First-principles data

r²SCAN+rVV10 gives copper beryllium tin telluride (Cu2BeSnTe4) (I-4) a conduction-band density of states effective mass of 0.36 m₀, a valence-band DOS effective mass of 0.98 m₀, a minimum energy separation to the next conduction band for states near the CBM of 1.26 eV, a minimum directional electron effective mass of 0.21 m₀, a largest principal value of the conduction-band effective mass tensor of 0.25 m₀ and an energy separation between the CBM and the opposite-spin conduction band edge of 0.00 eV.
r2SCAN meta-GGA predicts that the (011) surface of molybdenum chromium silicide (Mo12CrSi23) (P1) has a surface energy per unit area of 2.07 J/m².
r2SCAN meta-GGA predicts that the (001) surface of scandium gold nitride (Sc3AuN) (Imma) has a surface energy per unit area of 1.72 J/m².
RPBE gives the (102) surface of stannite Cu2HgSnSe4 (I-42m) an adsorption energy of intact H2O (RPBE) of -0.39 eV.